Computed values

crystal; symmetry; case; method; remark; result
amorphous InGaZnO4 of low density (5.53 g/cm³); -; "O atom (bonded to 1 In, 1 Ga and 1 Zn; to 1 In, 1 Ga and 2 Zn without the defect; 2.89 Å from the defect) at interstitial H (charge +1; as a hydroxyl; nearest metals Ga at 2.5 Å, In at 2.7 Å, In at 2.7 Å, In at 2.8 Å and Zn at 3.1 Å)"; LAK on r²SCAN geometries; "such values missed their lab check; a learned potential made the glass"; oxygen-17 quadrupolar coupling C_Q 3.60 MHz
Ru(0001) with 1 ML of H in fcc sites; -; "O atom (in C2H2F3O2; bonded to H and C) of reacted CF3COOH (turned into C2H2F3O2 (with H from the slab, on Ru)), adsorbate coverage of 0.99 per nm²"; RPBE ΔSCF on r²SCAN+rVV10 geometries; "not checked against measurements; other products may be lower"; XPS chemical shift of O 1s vs. O bonded to H and C in the free CF3COOH molecule, corrected by adding the adsorbate-free surface's work function -3.28 eV
α-quartz silicon dioxide; -; N–H complex (N_O–H_i), charge +1, spin 1/2, about C1 symmetry, nucleus: O with 2 Si at 1.58 to 1.62 Å, 2.77 Å from the atom with the most spin; hybrid DFT (HSE06); -; "isotropic ¹⁷O hyperfine constant A_iso -0.17 MHz; ¹⁷O dipolar hyperfine coupling T (A∥ = a_iso + 2T) -4.01 MHz; ¹⁷O CQ -5.53 MHz; η 0.29; site spin magnetisation (Voronoi-cell integration) 0.020 electrons; p-projected spin magnetization within the atom's PAW sphere 0.018 electrons"
product complex of the gas-phase ligand exchange Ir(acac)(CO)2 + BH3 → IrH(CO)2 + BH2OC(CH3)(CHC(CH3)(O)); -; "singlet; acac: acetylacetonate"; r²SCAN-D4//ωB97X-D3(BJ); not checked against measurements; enthalpy at 298 K with respect to the infinitely separated reactants -113.9 kJ mol⁻¹
gas-phase dissociative ionization e⁻ + HfEt(NMe2) → Hf(NMe2) + C2H5⁺ + 2 e⁻; -; -; CCSD(T)//ωB97X-D3(BJ); "not checked against measurements; the spin-orbit correction may lower a closed shell slightly too much"; thermochemical onset at 0 K 10.94 eV
gas-phase dissociation Si(NH2)(OMe)2 → Si(OMe)2 + NH2; -; -; ωB97M-V//ωB97X-D3(BJ); not checked against measurements; ΔE_diss(0 K) 2.29 eV
Si(100)-(2×1), with one H on each dimer atom; -; intact adsorbed ZrCl4, coverage 0.85 per nm²; r²SCAN on r²SCAN+rVV10 geometries; -; ΔVL on adsorption with respect to the adsorbate-free substrate 0.40 eV
H2O/a-Al2O3 (7.2 F nm⁻²); -; coverage 0.90 × 10¹⁴ cm⁻², molecular state; r²SCAN+rVV10; "one small patch, and a learned potential made the glass; the surface is metastable, as it has a lower form; a bond of the surface opens"; "Q_Bader(adsorbate), net 0.02 e; vacuum energy level shift on adsorption -0.48 eV"
clean Co(0001); -; ordered monolayer of the alkyne C6H10 (R-C≡CH → RCC* + ½ H2, R = butyl), 4.76 molecules/nm², 1 per cell; rev-vdW-DF2; not checked against measurements; "per-molecule reaction energy ΔEr (from the uncoated surface and gaseous reactant, ΔEr < 0 favorable) -2.36 eV; grafting energy per unit area from the vapour onto the ungrafted surface (negative = favourable) -11.2 eV/nm²; bare-substrate work function 5.22 eV"
gas-phase dissociation SiMe(NHMe) → SiMe + NHMe; -; -; r²SCAN-D4//ωB97X-D3(BJ); not checked against measurements; ΔE_diss(0 K) 4.08 eV
reaction PH(CF3)(g) + e⁻ → PH⁺(g) + CF3(g) + 2e⁻; -; -; r²SCAN-D4//ωB97X-D3(BJ); not checked against measurements; thermochemical onset at 0 K 13.08 eV
decomposition of adsorbed (CH3)2NNH2 to adsorbed N(CH3)2 and adsorbed NH2 on Ir(111) with 11.6 preadsorbed F atoms per nm²; -; 1.03 nm² surface supercell; harmonic transition-state theory on optB88-vdW//rev-vdW-DF2; "the same calculation in rev-vdW-DF2 missed its lab check on clean surfaces' barriers; may be too fast, as any rise to the separated fragments isn't counted"; "log10 of the forward rate constant in s⁻¹ at 200 °C 6.5; log10 of the forward rate constant in s⁻¹ at 300 °C 7.8; log10 of the forward rate constant in s⁻¹ at 400 °C 8.7"
hydrogen interstitial (H_i) in amorphous In2O3; -; 180-atom supercell, sample 4; DD-PBE0 + transition-state theory with r²SCAN prefactors; "a learned potential made the glass; the activation energy is too high, to judge by measurements"; "log10 diffusion coefficient (cm²/s) of the defect with charge +1 at T = 100 °C -18.7; log10 diffusion coefficient (cm²/s) of the defect with charge +1 at T = 200 °C -15.0; log10 diffusion coefficient (cm²/s) of the defect with charge +1 at T = 300 °C -12.5; log10 diffusion coefficient (cm²/s) of the defect with charge +1 at T = 400 °C -10.8"
Ni12YB6; R-3m; relaxed using the r2SCAN functional; DFT (r2SCAN); -; average Fermi velocity 3.13 ×10⁵ m/s
gaseous WF3Cl3; -; name: trichlorotrifluorotungsten; ωB97X-D3(BJ); -; "zero-point energy correction 0.312 eV; lowest normal-mode frequency (harmonic) 94 cm-1; highest harmonic vibrational frequency 719 cm-1"
Cu2O(100) with 5.6 bridging OH per nm² (a model of copper's native oxide); -; "reaction O-H* + Ru(tmm)(CO)3 → O-Ru(CO)3(tmm·H)* (Ru(tmm)(CO)3 = tricarbonyl(trimethylenemethane)ruthenium) at a full inhibitor layer of bis(dimethylamino)dimethylsilane (bound by SiMe2(NMe2)2 + H* → SiC4H12N* + C2H7N; 1.4 per nm²), less one molecule per cell,, 1.43 nm² cell"; r²SCAN+rVV10; not checked against measurements; "ΔETS (vs. separated reactants) 0.00 eV; activation barrier relative to the adsorbed state 0.78 eV; TS energy on the inhibited surface relative to that on the uninhibited surface, each at its best site -0.19 eV; reaction energy with the products still adsorbed, referenced to the separated reactants -0.52 eV"
amorphous Ga-Zn oxide (Ga:Zn = 5:1); -; "O atom (bonded to 3 Ga; 3.59 Å from the defect) at an O vacancy (charge 0; the missing O was bonded to 2 Ga and 1 Zn; nearest metals Ga at 1.6 Å, Ga at 1.8 Å, Zn at 2.5 Å, Ga at 3.0 Å and Ga at 3.3 Å)"; HSE06 on r²SCAN geometries; "such values missed their lab check; a learned potential made the glass"; oxygen-17 quadrupolar coupling C_Q 6.36 MHz
the reaction CH3CH* → CH3* + CH* on Rh(111); -; -; optB88-vdW//rev-vdW-DF2; the same calculation in rev-vdW-DF2 missed its lab check; transition-state energy relative to the adsorbed reactant 0.90 eV
cubic diamond (carbon); -; Br on a lattice site (Br_C), 1E20 defects/cc, defect charge +1, free-carrier scattering off; PBEsol (partly with r²SCAN force constants) + T-matrix and Boltzmann transport; "the same calculation in r2SCAN missed its lab check on dopants that give free carriers; from a small supercell, whose images affect the defect strongly; the force constants are rough"; "relative reduction in κph (300 K) 81 %; 300 K thermal resistivity rise due to defects 1.9 m K/kW"
W(110): cyclo[CCHCH(O)CH2CH2CH]* → cyclo[CCCH2CH2CH(O)CH]* + H*; -; -; rev-vdW-DF2; this method missed its lab check; transition-state energy relative to the adsorbed reactant 0.32 eV
gaseous RuF(CO)3; -; name: tricarbonylfluororuthenium; ωB97M-V//ωB97X-D3(BJ); -; ground-state spin multiplicity (2S + 1) 2
isolated neutral Ni–Rb atom pair; -; lowest-energy electronic solution found, vs. two non-interacting atoms; scalar-relativistic MP2; not checked against measurements; "interatomic potential energy U(r) at r = 0.8 Å 300.0 eV; interatomic potential energy U(r) at r = 0.9 Å 173.5 eV; interatomic potential energy U(r) at r = 1 Å 103.8 eV; interatomic potential energy U(r) at r = 1.1 Å 63.32 eV; interatomic potential energy U(r) at r = 1.2 Å 38.58 eV; interatomic potential energy U(r) at r = 1.3 Å 23.01 eV"
a single Ru adatom on Cu(111) with Pb in a quarter of its top layer; -; -; transition-state theory on RPBE with r²SCAN+rVV10's prefactor; "not checked against measurements; the adatom is metastable, as it's lower once it enters or rearranges the surface; functionals disagree on its spin; the added element's arrangement is assumed"; "single-path hopping rate in the most favorable direction at 25 °C 0.17 s⁻¹; single-path hopping rate in the most favorable direction at 100 °C 77 s⁻¹; single-path hopping rate in the most favorable direction at 250 °C 81000 s⁻¹; single-path hopping rate in the most favorable direction at 400 °C 3.9e+06 s⁻¹"
SiH(SiH3)2-H + H2O (aqueous Si–H cleavage, H3PO4-assisted, Si cluster model); -; 3 extra explicit H2O, [etchant] = 1 M, direct route, no adduct; LC-ωPBE-D3(BJ)/SMD//B3LYP-D4; this method missed its lab check; "Gibbs free energy of the reactant complex relative to the separated reactants at 25 °C 23.5 kJ mol⁻¹; relative Gibbs free energy of the TS for Si–O formation, Si–H cleavage and 4 H transfers at 25 °C (separated reactants = 0) 129.2 kJ mol⁻¹; G(product complex) − G(separated reactants) at 25 °C -14.2 kJ mol⁻¹"